Nb3WMo2 (100) [Cmmm, orthorhombic], 6.8 Å film / HSE06 hybrid DFT (remark: doubtful: it includes the strain energy of another functional's geometry) / surface formation energy: 3.06 J/m²
CsTl2NbSe4 [I-42m, tetragonal] / TASK / theoretical band gap E_g: 2.98 eV
ZrTi3Se8, neutral Zr antisite on the Ti site in a sheet, 36-atom cell / r2SCAN meta-GGA / thickness d from the bottommost to the topmost atom: 3.162 Å / average outward displacement of the defect's nearest neighbors: 0.102 Å / maximum change in position of a host atom: 0.106 Å
LiCdPSe4 [I-4, tetragonal], neutral P vacancy, 35-atom cell, from the pure elements / r²SCAN+rVV10 (remark: doubtful: it includes the strain energy of another functional's geometry) / defect formation energy: 2.91 eV
In9SnBi2 [P4/mmm, tetragonal], neutral In vacancy (site 4 of 4), 24-atom cell, from the pure elements / DFT (PBEsol) (remark: doubtful) / defect formation energy: 0.33 eV
rhombohedral perovskite BiAlO3, substitutional Ir impurity at the Bi site, 25% Ir / HSE12 / theoretical largest gap near E_F: 3.912 eV / theoretical ε(lowest unoccupied) − ε(highest occupied): 3.912 eV
V3WC4 [Fmm2, orthorhombic] / PET-OMat-S (machine-learned potential) / formation energy from the elements: -0.22 eV/atom
SrPbTi2O6 [P-1, triclinic], neutral Ti vacancy (site 1 of 2), 40-atom cell / r²SCAN+rVV10 / net spin magnetisation per cell: 2 μ_B / highest spin magnetic moment among all atomic sites: 0.886 μ_B
Ga3AlBAs5 (010) [Cm, monoclinic], 7.7 Å film / r2SCAN meta-GGA / theoretical band gap E_g: 1.10 eV
Ni2GaGeO6 [R3], In substituting for Ga, 1 in 4 / HSE06 hybrid DFT (remark: doubtful: it includes the strain energy of another functional's geometry) / ΔE_sub: 0.67 eV
ZrS2Br2 [P-1, triclinic], nanosheet, 2 layers / HSE06+D3(BJ) / theoretical band gap E_g: 2.40 eV
ZrWCoSi2 (100) [I-4m2, tetragonal], 3.7 Å film / HSE06 hybrid DFT (remark: doubtful: it includes the strain energy of another functional's geometry) / surface formation energy: 2.25 J/m²
CsB2TaO6 [Pmn21, orthorhombic], substitutional S impurity at the O site (site 1 of 4), 1 in 24 / MACE-MPA-0 (machine-learned potential) / ΔE_sub: 3.82 eV
TaV5C4, (100) film, about 12 Å thick (on the ordered crystal's own axes) / WC / density of states within about 0.2 eV of the Fermi energy: 0.845 states/eV per atom
Zr3S2Se4 [C2/m, monoclinic], nanosheet, 3 layers / rVV10 / E_vac − E_CBM: 5.36 eV
Y2Sc3AlN6 [C2, monoclinic], substitutional Hf impurity at the Sc site (site 2 of 3), 1 in 9 / r²SCAN+SOC (remark: doubtful) / ΔE_sub: -0.14 eV
Ir2ZnGa [P4/mmm], (110) surface, 6.4 Å film / HISS / WF: 4.93 eV
HfZrCrMn3 [R3m, rhombohedral] / DFT (PBEsol) / magnetic moment per atom: 0.32 Bohr magnetons per atom
Pt2CuGa [I4/mmm], (100) surface, 9.9 Å film / DFT-LDA (remark: doubtful) / density of states within about 0.2 eV of the Fermi energy: 0.400 states/eV per atom
UMn4P2 (001) [P42/mnm, tetragonal], 7.1 Å film / r2SCAN meta-GGA (remark: doubtful) / density of states within about 0.2 eV of the Fermi energy: 0.966 states/eV per atom / electron spin polarization in an energy window around E_F: -18.33 % / highest spin magnetic moment among all atomic sites: 3.260 μ_B
SrMg2Rh [R3m, rhombohedral], neutral Rh vacancy, 32-atom cell, from the pure elements / PET-OMAD-S (machine-learned potential) / defect formation energy: 1.19 eV
Sb4Te3 [R-3m], S substituting for Te (3-fold site), 1 in 12 / HISS / theoretical ε(lowest unoccupied) − ε(highest occupied): 0.116 eV
Sc3MnNi6Cu6 [R3] / PBEsol+DMFT / theoretical band gap E_g: 0.00 eV
SrMg3SnN4 [Cm], neutral Mg vacancy (site 3 of 3), 27-atom cell / PBEsol+D3(BJ) / net spin magnetisation per cell: 2 μ_B / highest spin magnetic moment among all atomic sites: 0.609 μ_B